Task: estimate the DFT-HSE06 result for Pb2SiC (R3m) (at 0.5 GPa).
Answer: DOS near E_F (about ±0.2 eV) 0.230 states/eV per atom

Task: estimate the r²SCAN+D3(BJ) result for Mo2Ta2S7Te (#156) (-1% uniaxial strain along [1-100]).
Answer: V/N 19.4 Å³ per atom

Task: estimate the DFT-HSE06 result for SnSrO3 (#127) (on the lattice of CaSnO3).
Answer: computed band gap 4.01 eV
As measured, unstrained SnSrO3 (Pnma) has a band gap of 3.93 eV.

Task: estimate the DFT-HSE06 result for Zn4CoMn5 (#123).
Answer: DOS near E_F (about ±0.2 eV) 0.330 states/eV per atom, spin polarization around the Fermi energy -28.32 % and largest atomic spin magnetic moment 4.302 Bohr magnetons

Q: What does DFT-r2SCAN give for AgHf (#129) (+2.25% shear strain between [100] and [001])?
A: The average distance from each atom to its closest neighbor is 2.852 Å, the distance from silver to the closest atom in its first coordination shell is 2.827 Å and the maximum first-shell Ag–neighbour separation r_max is 3.465 Å.

Task: estimate the DFT-HSE06 result for LuAl2CNO (R-3m).
Answer: computed band gap 1.08 eV

Task: estimate the DFT-PBEsol result for Fe2Sb3 (#167) (+1.5% biaxial strain in the (0001) plane, other dimensions held).
Answer: strain energy per atom 6.431 meV/atom and mean in-plane normal stress in the tension-positive convention 3.646 GPa

Q: What does r²SCAN+D3(BJ) give for SbB2NAs2 (Imm2) (at 2 GPa)?
A: The unit cell dimension a is 2.823 Å, the lattice constant b is 3.295 Å, the unit-cell parameter c is 19.00 Å, the mass per unit volume is 5.772 g/cc, the average distance from each atom to its closest neighbor is 1.941 Å and the distance from boron to the closest atom in its first coordination shell is 1.610 Å.